DFT results

Within PET-MAD-S 1.6 (machine-learned potential), InGaS2 [I222, No. 23] is found to have an E_form of -0.58 eV per atom.
Within DFT (LDA), TiMoGe4 [P2/c] is found to have a N(E) within ~0.4 eV of E_F of 0.476 states/eV per atom.
cubic perovskite rubidium cadmium fluoride was studied in PET-OMat-S (machine-learned potential), where its cell volume per atom equals 18.3 A^3/atom.
ZrSi2N4 [R3m, No. 160] was studied in BLYP, where its theoretical E_g (direct) equals 2.292 eV.